Within r2SCAN+D3(BJ), TiW2MoS2Se6 [#25] is found to have an average distance between Ti and its 6 nearest neighbours of 2.474 Å.
ZrTiV2S8 [#12] was studied in r2SCAN+D3(BJ), where its average distance between Ti and its 6 nearest neighbours equals 2.420 Å and its average distance between Zr and its 6 nearest neighbours equals 2.514 Å.
Within r2SCAN+D3(BJ), HfZrTiSSe5 [#1] is found to have an average distance between Ti and its 6 nearest neighbours of 2.557 Å.